Computed values

1. ScCuS2 [R-3m]: LDA hole mass (harmonic mean over directions) 0.411 m_e